Simulation summary

When a neutral O interstitial in MoPd9Ag2 (P4/mmm) (24-atom cell) is calculated with PBEsol, the electronic DOS in a window of about ±0.4 eV centered on the Fermi energy is 0.811 states/eV per atom. When As on the P site in Ir$_{8}$BaP$_{4}$ (P$\bar{1}$) (1 in 8) is calculated with r²SCAN, the electronic DOS in a window of about ±0.4 eV centered on the Fermi energy is 0.393 states/eV per atom. When Cu on the Mg site in ZrMgSb$_{2}$ (P$\bar{3}$m1) (1 in 9) is calculated with vdW-DF-cx, the electronic DOS in a window of about ±0.4 eV centered on the Fermi energy is 0.360 states/eV per atom. We ran vdW-DF3-opt1 on AlGa$_{4}$Ir (I4/mcm) and found that its electronic DOS in a window of about ±0.4 eV centered on the Fermi energy is 0.360 states/eV per atom. When a neutral Mo vacancy defect (site 6 of 6) in Mo$_{14}$NbTi (Cmmm) (32-atom cell) is calculated with r2SCAN-L, the electronic DOS in a window of about ±0.4 eV centered on the Fermi energy is 0.652 states/eV per atom. When As on the Mn site in MnN (I4/mmm) (1 in 16) is calculated with HSE06, the electronic DOS in a window of about ±0.4 eV centered on the Fermi energy is 0.180 states/eV per atom, the spin polarization near the Fermi level is 17.58 %, the total magnetic moment per cell is 2.906 μ_B and the maximum local spin moment is 4.210 μ_B. When Sb on the Nb site in NbTi$_{2}$Zr$_{3}$N$_{6}$ (P3m1) (1 in 4) is calculated with HSE06, the electronic DOS in a window of about ±0.4 eV centered on the Fermi energy is 0.297 states/eV per atom. We ran PBEsol on Cr on the Co site in Co$_{2}$MnGe (Fm$\bar{3}$m) (1 in 16) (remark: doubtful) and found that its electronic DOS in a window of about ±0.4 eV centered on the Fermi energy is 0.402 states/eV per atom, its spin polarization near the Fermi level is 56.39 %, its total magnetic moment per cell is 37 μ_B and its maximum local spin moment is 3.028 μ_B. When Mo on the vanadium site (6-fold site) in V$_{2}$Nb (P6$_{3}$/mmc) (4.17% Mo) is calculated with PBEsol, the electronic DOS in a window of about ±0.4 eV centered on the Fermi energy is 0.972 states/eV per atom. We ran HSE06 on the neutral C self-interstitial in ZrHf$_{4}$CN$_{4}$ (I4mm) (50-atom cell) and found that its electronic DOS in a window of about ±0.4 eV centered on the Fermi energy is 0.218 states/eV per atom. When B on the C site (next to 6 Ti) in Al$_{2}$TaTi$_{3}$C$_{2}$ (P3m1) (12.5% B) is calculated with HSE06, the electronic DOS in a window of about ±0.4 eV centered on the Fermi energy is 0.291 states/eV per atom. We ran PBEsol on Cu_Mn in hexagonal Y2MnGa3 (P6_3/mmc, hexagonal) (16.7% Cu) and found that its electronic DOS in a window of about ±0.4 eV centered on the Fermi energy is 0.718 states/eV per atom, its spin polarization near the Fermi level is -16.69 %, its total magnetic moment per cell is 11.24 μ_B and its maximum local spin moment is 2.870 μ_B. We ran mBEEF on Zr substituting for Hf in HfNb4C3 (P63/mmc) (25% Zr) and found that its electronic DOS in a window of about ±0.4 eV centered on the Fermi energy is 0.542 states/eV per atom. When ZrNbAlC (P63mc) is calculated with rev-vdW-DF2, the electronic DOS in a window of about ±0.4 eV centered on the Fermi energy is 0.357 states/eV per atom. We ran r2SCAN+SOC on a neutral Al vacancy in PtZn2Al (P63/mmc) (32-atom cell) and found that its electronic DOS in a window of about ±0.4 eV centered on the Fermi energy is 0.257 states/eV per atom. We ran PBEsol on Zr6MnS2 (P31m) and found that its electronic DOS in a window of about ±0.4 eV centered on the Fermi energy is 0.849 states/eV per atom, its spin polarization near the Fermi level is -0.80 % and its maximum local spin moment is 0.282 μ_B. When a neutral I vacancy defect in TcCs$_{2}$Br$_{4}$I$_{2}$ (I4/mmm) (36-atom cell) is calculated with HSE06 (remark: doubtful: the run may have ended in a false, metastable or unconverged electronic or spin state), the electronic DOS in a window of about ±0.4 eV centered on the Fermi energy is 0.469 states/eV per atom. We ran HSE06 on P on the C site (site 1 of 8) in NbZr$_{3}$Si$_{4}$C$_{8}$ (Pm) (1 in 16) and found that its electronic DOS in a window of about ±0.4 eV centered on the Fermi energy is 0.215 states/eV per atom. When GaIn$_{4}$Te$_{3}$Se$_{2}$ (C2/m) is calculated with HSE06, the electronic DOS in a window of about ±0.4 eV centered on the Fermi energy is 0.399 states/eV per atom. We ran r²SCAN on HfPtAl (P31m) and found that its electronic DOS in a window of about ±0.4 eV centered on the Fermi energy is 0.388 states/eV per atom. When Co on the Mo site in Mo$_{2}$C (P$\bar{3}$1m) (1 in 18) is calculated with r2SCAN+rVV10, the electronic DOS in a window of about ±0.4 eV centered on the Fermi energy is 0.619 states/eV per atom. We ran r2SCAN+SOC on GaAg$_{2}$Mg$_{6}$ (P$\bar{3}$m1) (remark: doubtful) and found that its electronic DOS in a window of about ±0.4 eV centered on the Fermi energy is 0.265 states/eV per atom. We ran r2SCAN+SOC on the neutral Ta self-interstitial in Mo$_{3}$W$_{2}$Ta$_{2}$P$_{7}$ (P3m1) (56-atom cell) and found that its electronic DOS in a window of about ±0.4 eV centered on the Fermi energy is 0.381 states/eV per atom. We ran SOGGA on a neutral Ca vacancy defect in Zn$_{6}$Au$_{3}$Ca$_{2}$ (P31m) (33-atom cell) and found that its electronic DOS in a window of about ±0.4 eV centered on the Fermi energy is 0.411 states/eV per atom.